| Compound | System | Theory | Remark | Result |
|---|---|---|---|---|
| thermal ALD of RuAl on Al-terminated RuAl(100) using Ru(acac)3 followed by Al(C₂H₅)₃ | doses: 10 Pa for 2 s then 100 Pa for 10 s, with 5 s purges, acac: acetylacetonate | a mean-field microkinetic model on r2SCAN+rVV10//rev-vdW-DF2 (worse than guessing on published processes) | this model missed its lab check; the model has no sink for the precursor's carbon, so any that stays limits growth; saturation is unsure, as dense layers rebuild the surface; the cycles deposit an excess of the co-reactant's metal, off the film's composition; the amount may depend on the film's assumed reach; the co-reactant alone keeps depositing its own metal | net growth per cycle (GPC) of Al at 400 °C 86000 atoms/nm²; net growth per cycle (GPC) of Ru at 400 °C 5.4 atoms/nm² |
| La on Al's site in a stack of amorphous Al2O3 between TiN(001) electrodes with 5.2 more O per nm² | 8.9 Å from the electrode's outer plane at interface 2, in the amorphous Al2O3, at a site bonded to 4 O, 8.6×10¹³ per cm² | LAK | one site in one model; includes another atom's leaving its site; includes a wider rearrangement of the stack; not checked against measurements | formation energy at the electrode's Fermi level (against double hcp La and fcc Al) -0.59 eV |